Computed values

We ran r2SCAN on an O atom (bonded to 1 In and 2 Ga; 2.66 Å from the defect) at interstitial H (charge -1; as H on metal; nearest metals Ga at 1.5 Å, In at 1.9 Å, In at 3.1 Å, Ga at 3.2 Å and Ga at 3.2 Å) in amorphous In-Ga oxide (In:Ga = 1:1) (remark: such values missed their lab check; a learned potential made the glass; usually not the lowest form at this charge) and found that its ¹⁷O quadrupole coupling constant (C_Q) is 6.10 MHz and its quadrupolar asymmetry parameter η_Q is 0.35.

We ran r2SCAN + T-matrix and Boltzmann transport on the point defect Ni_Ge in zinc-blende GeSi (No. 216) (ordered cell, neutral defect density 1e20 cm⁻³) (remark: this method missed its lab check; rough, as its electronic state depends on the k-points; the real, disordered material conducts heat much less well) and found that its mean phonon relaxation rate due to defect scattering at 0.5 THz is 1.3 ns⁻¹, its mean phonon relaxation rate due to defect scattering at 1 THz is 170 ns⁻¹, its mean phonon relaxation rate due to defect scattering at 1.5 THz is 150 ns⁻¹, its mean phonon relaxation rate due to defect scattering at 2 THz is 130 ns⁻¹, its mean phonon relaxation rate due to defect scattering at 3 THz is 76 ns⁻¹ and its mean phonon relaxation rate due to defect scattering at 4 THz is 91 ns⁻¹.

We ran CCSD(T)//ωB97X-D3(BJ) on the gas-phase dissociative ionization e⁻ + triazole → C2H2N3 (SMILES C1=NC=N[N]1) + H⁺ + 2 e⁻ (parent molecule: 1,2,4-triazole) and found that its thermochemical reaction threshold ΔE(0 K) is 18.22 eV.

We ran HSE06 on O-deficient site (V_O) with added Cl close to the a-SiO2/a-InGaZnO4 interface (in the amorphous InGaZnO4, 1.3 Å away from interface 1) (remark: one site in one model) and found that its net spin magnetic moment in charge state +1 is 0.00 μB, its distance from the Cl atom to its nearest bonded neighbor, In, in the +1 charge state is 2.521 Å and its IAO charge on the chlorine atom (q = +1) is -0.28 e.

We ran transition-state theory with Eckart tunneling on ωB97M-V//ωB97X-D3(BJ) on the gas-phase reaction between CoCl2 and SiH3 yielding CoCl and SiH3Cl by abstraction (remark: not checked against measurements; in ωB97M-V at 300 °C it's limited by collisions, so only an upper bound; part of the path wasn't followed, so the barrier may be higher; overstated, as the saddle lies below the reactants) and found that its decadic logarithm of the reaction rate constant in cm³ per molecule per second at 100 °C in the high-pressure limit is -9.4, its decadic logarithm of the reaction rate constant in cm³ per molecule per second at 200 °C in the high-pressure limit is -9.3, its decadic logarithm of the reaction rate constant in cm³ per molecule per second at 300 °C in the high-pressure limit is -9.3 and its decadic logarithm of the reaction rate constant in cm³ per molecule per second at 400 °C in the high-pressure limit is -9.2.

We ran r2SCAN+rVV10 on the reaction O-BCl2* + H2O → O-BCl(OH)* + HCl (co-reactant's ligand exchange; following O-H* + BCl3 → O-BCl2* + HCl; the grafted B is bonded to one O and one OH of the surface) on amorphous InGaZnO4 surface with an OH density of 6.9 nm⁻² (surface supercell of 1.16 nm²) (remark: not checked against measurements; one patch of a glass that a learned potential made) and found that its E_ads before reaction (negative = bound) is -1.11 eV, its energy change on going from the separated reactants to the separated products is 0.01 eV and its reaction energy at the most stable site found, from separated reactants to separated products is -0.16 eV.

We ran PBEsol on r2SCAN geometries on Cu migration by the vacancy mechanism in TaSi2 (P6222) (on Ta's site, paired with a vacancy of Ta) (remark: the same calculation in r2SCAN missed its lab check; an upper bound) and found that its extrinsic diffusion activation energy (fixed vacancy concentration) is 5.26 eV.

When adsorbed AlHF2 on Rh(111) is calculated with detailed balance with unit sticking on RPBE//rev-vdW-DF2 (remark: the same calculation in rev-vdW-DF2 missed its lab check on binding energies; a bond is so stretched that an adsorbate may be little more than its pieces), the log10 k_des (s⁻¹) at 200 °C is -1.4, the log10 k_des (s⁻¹) at 300 °C is 1.6 and the log10 k_des (s⁻¹) at 400 °C is 3.7.

When C_Si–P_Si in β-Si3N4 (charge -1, atom: N with 1 P at 1.54 Å and 1 Si at 1.66 Å, 1.5 Å from the defect) is calculated with PBEsol ΔSCF on r2SCAN geometries (remark: such values missed their lab check), the nitrogen 1s core-electron binding energy minus its value at the same site in the defect-free lattice is -1.64 eV and the N 1s binding energy minus its site-averaged value in the defect-free lattice is -1.54 eV.

When a free-standing 1.72 nm thick (100) film of TaAs (I41md) (10 atomic layers) is calculated with PBEsol on rescaled r2SCAN geometries (remark: not checked against measurements), the E − E_bulk per atom at 0 K is 0.319 eV/atom and the excess energy normalized by the nominal surface area at 0 K is 2.57 J/m2.

When Al on Hf's site next to N on O's site in monoclinic HfO2 (P21/c) (in its lowest form at each charge) is calculated with HSE06 (remark: the pair may not be bound; not checked against measurements), the relaxation volume at charge -2, Fermi level at the top of the valence band is -1.0 Å³, the defect relaxation volume in charge state -2 at E_F = E_CBM is -1.2 Å³, the slope of defect formation energy vs. (001) biaxial tensile strain, charge state -2, Fermi level at VBM is 48 meV/% and the ∂E_form/∂ε for [100] uniaxial loading with free lateral relaxation, tensile strain positive, charge -2, Fermi energy at the VBM is -78 meV/%.

We ran PBE0-D3(BJ) on r2SCAN+rVV10 geometries on one triplet O2 molecule in HfSiO4 in the amorphous state (remark: not checked against measurements; a learned potential made the glass; the search can miss sites where the gas takes an electron or reacts; in some cells the energy may include a settling of the glass) and found that its median permeation barrier over 5 cells (highest point on the lowest-barrier path through the glass, relative to the free gas) is 1.49 eV and its migration barrier from the lowest-energy site to the highest saddle point on the most favorable path through the glass, median across 5 simulation cells is 1.49 eV.

When the gas-phase oxidative addition Mo(CH2CHCH2)Cp(CO) + HCl → MoH(CH2CHCH2)CpCl(CO) is calculated with ωB97X-D3(BJ) (remark: a species has a lower, rearranged form), the entropy change of the reaction at 298 K and 1 bar is -154.4 J/(mol K) and the ΔZPE_rxn is 13.3 kJ mol⁻¹.

When an F atom (in CHF2; bonded to C; one of 2 alike) of reacted CF2 (turned into CHF2 (with H from the slab, on Si)) on Si(100)-(2×1) with the dangling bond of every dimer atom saturated by one H (θ = 0.85 nm⁻²) is calculated with r2SCAN ΔSCF on r2SCAN+rVV10 geometries (remark: other products may be lower), the binding energy E_b of the fluorine 1s level with respect to the vacuum level of the surface without adsorbates (calibrated to one measured line) is 691.27 eV.

When an O atom (neighbours Zn at 1.84 Å (which has 3 O), Zn at 2.01 Å (4 O), Zn at 2.08 Å (4 O), Zn at 2.35 Å (5 O); 3.54 Å from the defect) at an O vacancy (charge +2; the missing O was bonded to 1 In and 3 Zn; nearest metals In at 2.1 Å, Zn at 2.3 Å, Zn at 2.7 Å, Zn at 3.1 Å and Zn at 3.2 Å) in amorphous ternary oxide containing indium and zinc in a mole ratio of 1 to 3 (broadened by 1 eV, energy scale aligned to the experimental peak of ZnO) is calculated with r2SCAN with half a core hole (remark: such values missed their lab check; a learned potential made the glass), the onset energy of the oxygen K-edge NEXAFS spectrum at the 0.25 Mb level is 530.95 eV, the center of mass of the O K-edge XAS spectrum between 528 and 548 eV is 538.50 eV, the position of the 1st of 3 absorption peaks at the O K edge is 535.0 eV, the position of the 2nd of 3 oxygen K-edge absorption peaks is 541.0 eV and the position of the 3rd of 3 oxygen K-edge X-ray absorption peaks is 544.9 eV.

When O on N's site in a stack of monoclinic HfO2(010) between TiN(001) electrodes with 3.7 more O per nm² (4.2 angstrom beneath interface no. 1 within the electrode, bonding partners 6 Ti, 9.4×10¹³ per square centimetre) is calculated with r2SCAN (remark: one site in one model; only its sign was checked against measurements), the change in electron barrier height, ΔΦ_B,n (positive = higher EWF) is 0.03 eV.